- Si$_3$N$_4$ (amorphous), one H2 molecule, transition state at a single cell's bottleneck: centre to nearest atom of the empty glass 1.65 Å, ring composition 4 Si and 4 N, shortest guest–glass separation H···N 1.89 Å: r2SCAN+rVV10 (remark: a learned potential made the glass; for the intact gas, which may also react with the glass) highest harmonic normal-mode frequency of the gas species with the glass network fixed 4160 cm^-1, harmonic vibrational frequency of the guest's 2nd highest mode with the glass atoms frozen 1470 cm^-1, 3rd highest harmonic frequency from the guest-only partial Hessian 1140 cm^-1, 4th largest harmonic wavenumber of the guest species with the host immobilized 1010 cm^-1, 5th largest harmonic wavenumber of the guest species with the host immobilized 740 cm^-1
- a-InGaZnO$_4$, O atom (bonded to 1 Ga and 2 Zn; 3.42 Å from the defect) at interstitial H (charge -1; as H on metal; nearest metals Zn at 1.7 Å, Ga at 1.7 Å, Zn at 2.7 Å, Ga at 3.2 Å and Ga at 3.2 Å): LAK on r2SCAN geometries (remark: such values missed their lab check; a learned potential made the glass; usually not the lowest form at this charge) NQCC C_Q for ¹⁷O 5.03 MHz